Simulation summary

r2SCAN predicts that K at an interstitial site (K_i) in MgZnO2 (magnesium zinc oxide) (Pmc21, #26) (chemically ordered alloy) has a minimum K–O interatomic distance in charge state +1 of 2.28 Å.
PBEsol on HSE06 geometries gives Pt on Hf's site in HfZrO4 (Pc) (polar orthorhombic phase, Hf and Zr in alternate (001) planes, charge -3, spin 1/2, about C1 symmetry, nucleus: O with 1 Pt at 2.00 Å, 2 Zr at 2.04 to 2.44 Å and 1 Hf at 2.20 Å, 2.0 Å from the atom with the most spin, mean of 2 alike) (remark: this charge is never the stable one) an a_iso(¹⁷O) of -4.73 MHz, a ¹⁷O anisotropic hfi parameter (A∥ − a)/2 of -2.89 MHz, an e²qQ/h for ¹⁷O of -4.56 MHz and a spin density integrated over the atom's Voronoi cell of 0.022 electrons.
harmonic transition-state theory on optB88-vdW//rev-vdW-DF2 gives the reaction Rh(acac)(cod)* → Rh(cyclo[CH2CH2CHCHCH2CHCHCH])(acac)* + H* on Rh(111) precovered with 5.1 O per nm² (1.57 nm² cell, acac: acetylacetonate, cod: 1,5-cyclooctadiene) (remark: the same calculation in rev-vdW-DF2 missed its lab check on clean surfaces' barriers; any barrier to entering the layer is left out; may be too fast, as any rise to the separated fragments isn't counted) a decadic logarithm of the reactive sticking coefficient at 300 °C in the absence of blocking by the layer of 0.0.
r2SCAN on HSE06 geometries gives a complex of Zr incorporated on the Hf sublattice and a native O interstitial (Zr_Hf–O_i) in o-HfO2 (Pca21, #29) (charge +1, spin 1/2, about C1 symmetry, nucleus: O with 1 O at 1.31 Å, 1 Hf at 2.14 Å and 1 Zr at 2.20 Å, part of the defect and with the most spin) (remark: this charge is never the stable one; the electron may be partly the host's own) a spin density integrated over the atom's Voronoi cell of 0.439 electrons.
rev-vdW-DF2 gives CuI adsorbed on the Cu-precovered Al-terminated θ-CuAl2(001) surface (21.9 Cu atoms/nm²) (surface cell area 1.46 nm²) (remark: the surface itself rearranges; the layer rearranges into a lower form than its reference; an adsorbed state may be short-lived; it may split as it lands; the layer has a lower arrangement that the search missed; the layer is metastable) a sum of net atomic Bader charges over the adsorbate of -0.31 e, a change in surface work function after adsorption of -0.03 eV and a maximum harmonic vibrational wavenumber of the adsorbate of 164 1/cm.
r2SCAN on HSE06 geometries predicts that Te incorporated on the O sublattice (TeO) in monoclinic ZrO2 (P21/c, #14) (charge +1, spin 1/2, on the O site with 3 Zr at a mean 2.09 Å, about C1 symmetry, nucleus: Te with 2 O at 2.40 to 2.64 Å and 4 Zr at 2.60 to 2.96 Å, part of the defect and with the most spin) (remark: this charge is never the stable one) has a spin density integrated over the atom's Voronoi cell of 0.434 electrons.
HISS predicts that a Si dangling bond (backed by three Si, a centre of the Pb family) near the interface of Si(001)/SiO2 interface (0.9 Å into the Si from interface 1, total charge 0, reaction: Si• + H2 → Si-H + H) (remark: one path at one site in one model; the released atom ends up bonded, not free; the same calculation in HSE06 missed its lab check) has an initial-state energy on the reaction path, measured from the bare neutral dangling bond and isolated H2 of 0.16 eV and an apparent reaction barrier measured from the isolated neutral dangling bond and gaseous H2 of 0.82 eV.
r2SCAN+rVV10 predicts that cation-codoped polar orthorhombic HfO2 containing Mg (3.12% of cation sites) and Nb (6.25% of cation sites) (cell relaxed to zero stress, single Hf29Nb2MgO64 SQS, lowest-energy polarization inversion path found with no imposed uniformity, 32 f.u.) (remark: not checked against measurements) has a barrier height for polarization switching of 55.0 meV per formula unit.
RPA@PBEsol//r2SCAN+rVV10 predicts that the reaction Br(surface) + HF(g) → F(surface) + HBr(g) on Si(100)-(2×1):Br (one Br on each dimer atom) with 6.8 Br per nm² replaced by F (1.18 nm² surface cell) (remark: r2SCAN+rVV10 missed its lab check on metals) has a mean ΔE_rxn from zero up to this coverage of -0.07 eV.
PBEsol predicts that Cu substituting for Ru at the coincidence interface of RuAl(110) with O-terminated α-quartz SiO2(0001) (one solute atom per 1.26 nm², matched at 10:6 surface cells, rotated by 0°, SiO2 strained by 1.1% and -1%) (remark: the same calculation in r2SCAN missed its lab check; an idealized interface, with no sites tried inside the SiO2; the partner has distorted; the interface was relaxed in a higher electronic state; the conductor would break within itself first; the fracture surfaces are metastable; the bare oxygen-rich face may have a lower form) has a Δ(2γ_int) per solute atom in the Rice-Wang model, solute on the RuAl fracture surface (negative = embrittling) of 0.81 eV.
r2SCAN gives CdTe (F-43m) with Cu on 6.25% of the Cd sites (9.0×10²⁰ cm⁻³) (periodic array of neutral dopants, at the undoped r2SCAN+rVV10 lattice, no spin-orbit coupling) (remark: not checked against measurements; the mass is rough, as the band is strongly mixed) a v_doped/v_undoped (band velocity at the Fermi surface, supercell folding corrected) of 0.94.
r2SCAN predicts that an O atom (bonded to 3 Ga; 2.77 Å from the defect) at interstitial H (charge +1; as a hydroxyl; nearest metals Ga at 2.3 Å, Ga at 2.6 Å, Ga at 2.7 Å, Ga at 2.7 Å and Ga at 2.9 Å) in Ga2O3 (amorphous) (remark: not checked against measurements; a learned potential made the glass; without the cell's charged background, about 0.2 eV higher per unit of positive charge; with the core hole its sign may differ) has an initial-state O 1s core-level shift (CLS) from the mean O binding energy in the defect-free film of -0.07 eV and an initial-state O 1s core-level shift (CLS) from the same atom's binding energy in the pristine structure of 0.04 eV.
r2SCAN+rVV10 predicts that wurtzite ZnS with 33.3% Mg on the cation sublattice (zero stress, single Zn32Mg16S48 SQS, homogeneous polarization switching via the nonpolar h-BN-like phase) (remark: not checked against measurements) has a barrier height for polarization switching of 253.4 meV per formula unit and an energy difference between the reversed and initial states at fixed dopant positions of 0.1 meV per formula unit.
HSE06 gives an Y substitutional (YC) in C (Fd-3m, #227) (spin-polarized, total moment 1 μB at charge state +2 and 0 μB at charge state +1) (remark: may be a broken-symmetry spin state; the spin is unsure) a mass-weighted atomic displacement between the relaxed +2 and +1 charge states of 2.64 amu^½ Å and a largest single-atom relaxation between charge states +2 and +1 of 0.25 Å.
rev-vdW-DF2//r2SCAN+rVV10 gives GaN(0001), with three F for every four top Ga atoms, after replacing 3.8 N per nm² by 3 F each (1.05 nm² cell) (remark: a rebuilt layer, which a real surface needn't reach; the polar slab has an unscreened field) a shift of the vacuum level from the unmodified surface, relative to the potential deep in the slab of -0.03 eV.
HSE06 predicts that a Si atom (bonded to 4 O at 1.59 to 1.71 Å; 2.1 Å from the defect's centre; 1.6 Å into the amorphous SiO2 from the interface) at an O vacancy (charge +2; 0.3 Å into the amorphous ZrO2 from the interface) in a stack of amorphous ZrO2 on amorphous SiO2 (remark: one small model of the interface; includes a wider rearrangement of the stack; atoms move off their sites) has an IAO partial charge on Si in the ground state of 1.80 e.
r2SCAN predicts that K on Nb's site in NbAl3 (I4/mmm) (remark: not checked against measurements) has a K impurity formation energy, referenced to bulk K and bulk Nb of 5.86 eV.
r2SCAN predicts that Ge_3≡Ge• + H near the GeO2/Ge(110) interface (0.9 Å on the germanium side of interface no. 1) (remark: one site in one model; a lower structure may be missing; not checked against measurements) has a binding energy (positive = bound) relative to interstitial H located 5.9 Å into the Ge, with the Fermi level at the Ge valence band maximum of 2.05 eV, an energy released on capture of an interstitial H atom from 5.9 Å inside the Ge with the Fermi level midway between the VBM and CBM of Ge of 2.05 eV and a binding energy relative to interstitial H at a depth of 5.9 Å in the Ge (positive if bound) with the Fermi level at the Ge conduction band minimum of 1.91 eV.
rev-vdW-DF2 gives one Rh atom filling a single Ti vacancy 4.0 Å beneath the Al-terminated (110) facet of Al3Ti (remark: this method missed its lab check on pure metals) a substitution energy of Rh for Ti relative to bulk Rh and bulk Ti of -0.48 eV.
r2SCAN ΔSCF on r2SCAN+rVV10 geometries predicts that a C atom (in C2H5OZn; bonded to 2 H, O and C) of the adsorbed product of the step O-ZnEt* + H2O2 → O-Zn(OEt)* + H2O (earlier: ZnEt2 binds at O-H and loses Et as C2H6) on hydroxylated wurtzite ZnO(0001) with a bridging OH density of 5.6 × 10¹⁴ cm⁻² (adsorbate coverage of 0.92 per nm²) (remark: not checked against measurements; the slab has an unscreened polarization field; the product may have lower forms) has a carbon 1s binding-energy shift relative to gas-phase Zn(C2H5)2 C bonded to 3 H and C of -1.05 eV, an initial-state part of the C 1s shift (relative to C bonded to 3 H and C in gaseous ZnEt2) of 0.36 eV and a ΔBE_fs of C 1s referenced to C bonded to 3 H and C in gaseous ZnEt2 of -1.41 eV.
HSE06 gives N on O's site near the interface of amorphous Al2O3 on amorphous In3GaZn2O8 (0.1 Å into the amorphous In3GaZn2O8 from interface 1, at a site bonded to 1 Al + 1 Ga + 1 In) (remark: one site in one model) a net spin polarization N↑ − N↓ in charge state +1 of 0.00 μ_B, a closest-neighbor bond length of the N atom, to O, charge state +1 of 1.519 Å and an IAO partial charge on N (charge state +1) of -0.59 e.
r2SCAN predicts that a Zn atom (bonded to 4 O; 4.00 Å from the defect) at interstitial H (charge -1; as H on metal; nearest metals Zn at 1.6 Å, Zn at 2.4 Å, Zn at 2.4 Å, Zn at 2.7 Å and Zn at 3.2 Å) in amorphous In-Zn oxide (In:Zn = 1:3) (remark: not checked against measurements; a learned potential made the glass; usually not the lowest form at this charge; includes a lasting rearrangement of the glass; without the cell's charged background, about 0.2 eV higher per unit of positive charge; with the core hole its sign may differ) has an initial-state Zn 1s core-level shift (CLS) from the mean Zn binding energy in the defect-free film of -0.25 eV and an initial-state Zn 1s core-level shift (CLS) from the same atom's binding energy in the pristine structure of -0.07 eV.
harmonic transition-state theory on RPBE//rev-vdW-DF2 predicts that the reaction Ti(cyclo[CCHCHCHCH])(CH3)2(Cp)* → Ti(CH3)2(Cp)* + cyclo[CCHCHCHCH]* on Si-terminated C49-TiSi2(021) (axes a < c < b) (remark: DFT didn't follow the whole path) has a log10 of the rate constant of the forward reaction in s⁻¹ at 200 °C of 0.9, a log10 of the rate constant of the forward reaction in s⁻¹ at 300 °C of 3.1, a log10 of the rate constant of the forward reaction in s⁻¹ at 400 °C of 4.6 and a log10 of the backward rate constant in site⁻¹ s⁻¹ at 300 °C and unit coverages of 6.0.
HSE06 predicts that a complex of Hf incorporated on the Si sublattice and Na at an interstitial site (Hf_Si–Na_i) in alpha-quartz SiO2 (P3221, #154) (lowest formation energy configuration for each q) (remark: not checked against measurements) has a formation energy relative to the unstrained crystal at -1.5% hydrostatic volume strain, charge +1, Fermi energy at the valence band edge of 117 meV, a formation energy relative to the unstrained crystal at +1.5% hydrostatic volume strain, charge +1, Fermi energy at the valence band edge of -107 meV, a change in defect formation energy at -2% biaxial strain in the (001) plane for charge state +1, with the Fermi level at the VBM of 317 meV, a change in defect formation energy at +2% biaxial strain in the (001) plane for charge state +1, with the Fermi level at the VBM of -262 meV, a formation enthalpy change of the defect in charge state +1 with uniaxial loading along [100] to -1% strain, preferred orientation, Fermi energy at the valence-band edge of 3 meV and a formation enthalpy change of the defect in charge state +1 with uniaxial loading along [100] to +1% strain, preferred orientation, Fermi energy at the valence-band edge of -94 meV.
rev-vdW-DF2 predicts that the band of the twist of NH2 bonded to Hf and Si (mixed with the rock of NH2 bonded to Hf and Si; the lower in wavenumber of 2 such; one mode per cell) at the reacting site before the step N-HfCl2(NH2)* + NH3 → N-HfCl(NH2)2* + HCl (earlier: HfCl4 binds at N-H and loses Cl as HCl, then NH3 replaces the grafted group's Cl with NH2, releasing HCl) on β-Si3N4(0001) surface terminated with 6.0 NH2 and 6.0 NH per nm² (cell area 1.5 nm²) (remark: such values missed their lab check in r2SCAN+rVV10) has a vibrational frequency in the harmonic approximation of 926 1/cm.
PBEsol ΔSCF on r2SCAN+rVV10 geometries predicts that a surface O atom (bonded to H and Sn, and to Ti of the adsorbate; 0.1 Å above the adsorbate-free surface's top heavy atom) beside the adsorbed product of the step O-H* + TiCl4 → O-TiCl3* + HCl on hydroxylated rutile SnO2(110) with terminal OH groups at 4.7 per nm² and bridging OH groups at 4.7 per nm² (adsorbate coverage of 0.78 per nm²) (remark: its lab check passed, but had no case like this; the product may have lower forms) has a BE(O 1s) relative to E_vac of the surface prior to adsorption (single-line experimental calibration) of 536.77 eV and a binding energy offset of the oxygen 1s photoemission peak from the substrate's own peak of 0.83 eV.
ωB97M-V/SMD//B3LYP-D4 predicts that the reaction in which H2O2 in water oxidizes the indium–phosphorus bond of the InP model cluster In(OH)2(H2O)-PH2 (4 extra explicit H2O, [etchant] = 1 M, multistep oxidation pathway) (remark: this method missed its lab check; B3LYP-D4 and ωB97M-V disagree, so the saddle may be misplaced; probably too high, as this functional overestimates saddles with a long O-O bond; the metal has fewer neighbors than in many solids, so may react far more easily than its film; the metal may hold too few waters; ωB97M-V's barriers on metals are below measured ones) has a gas-phase electronic contribution to the activation free energy at 25 °C of 162.8 kJ/mol, a ΔΔG‡_solv (continuum model, 25 °C) of -24.8 kJ/mol, a zero-point component ΔE_ZPE of the Gibbs activation energy at 25 °C of -14.9 kJ/mol, a thermal enthalpy contribution to ΔG‡ at 25 °C of 4.2 kJ/mol and a −TΔS‡ at 25 °C of -9.6 kJ/mol.
r2SCAN ΔSCF on r2SCAN+rVV10 geometries predicts that a Hf atom (bonded to 4 Cl, and to C of the surface) of intact adsorbed HfCl4 on bare 4H-SiC(11-20) (coverage 0.93 per nm²) (remark: not checked against measurements; less sure, as electrons probably drifted into a level that the hole pulls down; less sure for a transition metal in a compound) has a Hf 4f7/2 CLS relative to Hf coordinated to 4 Cl in an isolated HfCl4 molecule of -1.64 eV and a core-hole screening part of the Hf 4f7/2 CLS relative to Hf coordinated to 4 Cl in an isolated HfCl4 molecule of -1.89 eV.
HSE06 ΔSCF predicts that an O atom (bonded to 2 Si at 1.62 to 1.63 Å with an angle of 132°; 2.6 Å from the defect's centre; 2.2 Å into the amorphous SiO2 from the SiO2/HfO2 interface nearest the channel's upper face) at an O vacancy (charge 0; 1.0 Å into the amorphous SiO2 from the SiO2/HfO2 interface nearest the channel's upper face) in a stack of HfO2/SiO2 on Si(110) (remark: atoms' shifts narrowly missed their lab check; one small model of the interface) has an O 1s XPS chemical shift from the mean line inside the amorphous SiO2 on the top face of the channel in the defect-free stack of -0.11 eV.
r2SCAN+rVV10 gives HfS2(P-3m1):N_S 2.08%, 6.2×10²⁰ cm⁻³ (bulk layered crystal, periodic neutral dopants, undoped r2SCAN+rVV10 lattice, site symmetry 3m) (remark: not checked against measurements) an average bond length around N of 2.039 Å, a distance of N from the ideal lattice position of 0.67 Å and an average first-shell distance around the replaced atom in the undoped lattice of 2.539 Å.
HSE06 predicts that substitutional N on an O site with added H near the amorphous Al2O3/amorphous InGa3Zn2O8 interface (6.3 Å into the a-InGa3Zn2O8 from interface 1) (remark: one site in one model; the passivant doesn't stay bonded at the defect) has a net spin polarization N↑ − N↓ in charge state +6 of 0.00 μ_B.
optB88-vdW//rev-vdW-DF2 predicts that Ru(chd)(CO)3 adsorbed on Ru(10-15) (chd: 1,3-cyclohexadiene) (remark: the same calculation in rev-vdW-DF2 missed its lab check; some starts fell apart, so it may be short-lived) has an E_ads (negative if bound) of -4.28 eV and a ΔE_form (ref. Ru(s), CH4(g), H2O(g), H2(g)) of 7.41 eV.